compound	symmetry	system	method	remark	result
Fe-Co compound FeCo₄	-	(0001) film, approx. thickness: 8 Å, orientation: {111} (parent cubic basis), substitution: Pt for outermost Co	LDA (VWN)	-	net magnetic moment μ 1.5 μB/atom
orthorhombic perovskite ScAlO₃	-	Br incorporated on the O sublattice (site 1 of 2), substituted fraction x = 1/24	DFT-PBEsol	doubtful: the cell, or its vacuum, may be too small for this result	calculated maximum bandgap in the neighbourhood of the Fermi energy 3.923 eV; calculated ε(lowest unoccupied) − ε(highest occupied) 0.309 eV
magnesium cobalt fluoride (MgCoF₄)	Cmmm	O incorporated on the F sublattice (next to 1 Co and 2 Mg), doped with 12.5% oxygen and biaxially strained by +1% in the (001) plane (tetragonal {001})	HISS	doubtful: the result may have an error that comes from the set-up or the analysis	largest local spin magnetic moment μ_spin 2.894 μ_B
Pb₆S₂Se₃Te	Pm	Ge incorporated on the Pb sublattice (site 5 of 6), substituted fraction x = 1/12	vdW-DF-C09	-	calculated maximum bandgap in the neighbourhood of the Fermi energy 0.644 eV; calculated ε(lowest unoccupied) − ε(highest occupied) 0.644 eV